Computed values

SnTeH$_2$ (space group R$\bar{3}$m) by DFT (LDA) → DOS within ~0.2 eV of E$_F$ 0.398 states/eV per atom
Ba$_2$NbO$_4$ (space group I4/mmm) by DFT-PBEsol → DOS within ~0.2 eV of E$_F$ 0.388 states/eV per atom, polycrystalline shear modulus in the Voigt-Reuss-Hill approximation 56.41 GPa, Young's modulus (Voigt–Reuss–Hill average) 147.3 GPa, C$_{11}$ 244.1 GPa, C$_{12}$ 66.28 GPa, C$_{13}$ 76.97 GPa